Calculated properties

DFT (r2SCAN) run on Mg3Li in Fm-3m, substrate: Ni(001) finished: misfit strain for the best simple lattice match to Ni(001) = 0.5 %, epitaxial strain on nickel (001) at the optimal symmetry-conserving lattice match = 0.5 %, epitaxial strain on Ni(001) (best simple symmetry-preserving lattice match) = 0.5 %, minimum coincidence cell area A_min on Ni(001) (misfit ≤ 2%) = 24 Å²